Simulation summary

1. the reaction NH3* + Br* → NH2* + HBr* on Mo(321) precovered with 6.3 Br per nm², 1.11 nm² cell: harmonic transition-state theory on optB88-vdW//rev-vdW-DF2 (remark: the same calculation in rev-vdW-DF2 missed its lab check on clean surfaces' barriers; the layer rearranges into a higher form than its reference, and a lower one may exist) log10 of the forward reaction rate per site in s⁻¹ at unit coverages and 200 °C -3.8, log10 of the forward reaction rate per site in s⁻¹ at unit coverages and 300 °C -0.9, log10 of the forward reaction rate per site in s⁻¹ at unit coverages and 400 °C 1.1
2. the gas-phase ligand exchange RhH2Cl + SiH4 → RhH3 + SiH3Cl: ωB97X-D3(BJ) molar reaction entropy Δ_rS at T = 298 K and p = 1 bar -0.3 J/(mol K), vibrational zero-point term in Δ_rH 0.0 kJ mol⁻¹